First-principles data

According to RPBE, CdMnTe2 in R-3m has a density of states within about 0.4 eV of the Fermi energy of 0.352 states/eV per atom and a max. atomic spin moment m<sub>s</sub> of 4.223 Bohr magnetons.

According to PBEsol, orthorhombic HfTa<sub>3</sub>O<sub>8</sub> in Pmmm has a density of states within about 0.4 eV of the Fermi energy of 0.389 states/eV per atom.

According to PBEsol, monoclinic PdNi<sub>7</sub>Ge<sub>4</sub>Si<sub>4</sub> in Pm ([001] axis strained uniaxially by +0.8%) has a density of states within about 0.4 eV of the Fermi energy of 0.300 states/eV per atom, a strain-induced change in total energy of 0.233 meV/atom and a uniaxial normal stress (compression negative) of 0.807 GPa.

At the PBEsol level, orthorhombic AuInSn in Amm2 (+2% [001] uniaxial strain, lateral dimensions fixed) shows a density of states within about 0.4 eV of the Fermi energy of 0.385 states/eV per atom, a strain-induced change in total energy of 2.323 meV/atom and a uniaxial normal stress (compression negative) of 1.974 GPa.